First-principles data

- elemental silicon, Se_Si–V_Si complex, charge +1, spin 1/2, about Cs symmetry, nucleus: Si with 3 Si at 2.36 to 2.48 Å, 3.68 Å from the atom with the most spin, mean of 2 alike: PBEsol on HSE06 geometries Voronoi atomic spin population ρ 0.035 electrons
- sinoite (disilicon dinitride oxide), O_N–V_Si complex, charge -2, spin 1/2, about C1 symmetry, nucleus: Si with 1 O at 1.63 Å and 3 N at 1.66 to 1.73 Å, 1.66 Å from the atom with the most spin: r2SCAN on HSE06 geometries Voronoi atomic spin population ρ 0.005 electrons
- alpha-quartz silicon(IV) oxide, Ptᵢ, charge -1, spin 1/2, about C1 symmetry, nucleus: Si with 4 O at 1.66 to 1.86 Å and 1 Pt at 2.20 Å, 2.2 Å from the atom with the most spin: HSE06 hybrid DFT (remark: this charge is never the stable one) Voronoi atomic spin population ρ 0.056 electrons, atomic s spin population ρs (PAW sphere) 0.010 electrons, p-orbital spin population in the atom's PAW sphere 0.014 electrons, d-orbital spin population in the atom's PAW sphere 0.005 electrons
- beta-trisilicon tetranitride, Cᵢ, charge -1, spin 1/2, about Cs symmetry, nucleus: Si with 5 N at 1.76 to 1.94 Å, 1.9 Å from the atom with the most spin: r2SCAN on HSE06 geometries Voronoi atomic spin population ρ -0.009 electrons
- 4H-carborundum in P6₃mc, hexagonal, Al_Si–V_C complex, 4H polytype, charge 0, spin 1/2, on the hexagonal site of C and the quasi-cubic site of Si, about Cs symmetry, nucleus: Si with 4 C at 1.88 to 1.89 Å, 3.04 Å from the atom with the most spin, mean of 2 alike: HSE06 hybrid DFT Voronoi atomic spin population ρ 0.016 electrons, atomic s spin population ρs (PAW sphere) 0.002 electrons, p-orbital spin population in the atom's PAW sphere 0.004 electrons, d-orbital spin population in the atom's PAW sphere 0.003 electrons
- hafnium(IV) oxide in Pca2₁, orthorhombic, F_O, charge 0, spin 1/2, on the O site with 3 Hf at a mean 2.10 Å, about C1 symmetry, nucleus: Hf with 7 O at 2.03 to 2.27 Å, 5.77 Å from the atom with the most spin: HSE06 hybrid DFT (remark: this charge is never the stable one; the electron may be partly the host's own) Voronoi atomic spin population ρ 0.004 electrons, d-orbital spin population in the atom's PAW sphere 0.003 electrons
- cassiterite (tin(IV) oxide), Ga_Sn, charge +1, spin 1, about C2v symmetry, nucleus: Sn with 6 O at 2.01 to 2.19 Å, 2.19 Å from the atom with the most spin, mean of 2 alike: DD-PBE0 on HSE06 geometries Voronoi atomic spin population ρ -0.006 electrons
- zinc-blende Si₀.₅Ge₀.₅ in F4̄3m, cubic, B_Ge–Hᵢ complex, an ordered alloy, charge -1, spin 1/2, about C3v symmetry, nucleus: Si with 1 B at 2.05 Å and 3 Ge at 2.40 to 2.44 Å, 4.05 Å from the atom with the most spin, mean of 3 alike: HSE06 hybrid DFT (remark: this charge is never the stable one; probably depends on the cell's size) Voronoi atomic spin population ρ 0.010 electrons, atomic s spin population ρs (PAW sphere) -0.001 electrons, d-orbital spin population in the atom's PAW sphere 0.002 electrons